AuMgF₆ [C2/c]
functional: DFT-r2SCAN
5d orbital population per Au atom (occupied states): 8.3
mean energy of the filled gold 5d states measured from the valence band edge: -4.80 eV
2p orbital population per F atom (occupied states): 5.6
mean energy of the filled fluorine 2p states measured from the valence band edge: -3.35 eV

Bi₂IrBa₅ [Pnma]
functional: r²SCAN+rVV10
5p orbital population per Ba atom (occupied states): 6.0
mean energy of the filled barium 5p states measured from the Fermi level: -14.11 eV
5d orbital population per Ir atom (occupied states): 8.8
mean energy of the filled iridium 5d states measured from the Fermi level: -1.99 eV
6s orbital population per Bi atom (occupied states): 1.8
mean energy of the filled bismuth 6s states measured from the Fermi level: -10.17 eV